First-principles data

r2SCAN predicts that Ta6CrOsRu4 (Immm) has a DOS within ~0.4 eV of E$_F$ of 0.825 states/eV per atom. LDA predicts that Nb2Mn3Rh (P63/mmc) has a DOS within ~0.4 eV of E$_F$ of 1.105 states/eV per atom. LDA predicts that AgSnBi (P$\bar{4}$3m, No. 215) has a DOS within ~0.4 eV of E$_F$ of 0.532 states/eV per atom. r2SCAN predicts that Nb$_4$Ni$_3$Rh$_5$ (Pm, No. 6) (on the lattice of Nb4Co5Ni3) has a DOS within ~0.4 eV of E$_F$ of 0.914 states/eV per atom.